Calculated properties

formula & space group & case & functional & Young's modulus (at small strain) [GPa] \\
\hline
Ni & Fm$\bar{3}$m & stretched along [100], otherwise unconstrained & DFT (PBEsol) & 187 \\
Si & P6$_{3}$/mmc & hexagonal-diamond structure, in tension along [2-1-10], other stresses relaxed & r2SCAN meta-GGA & 183 \\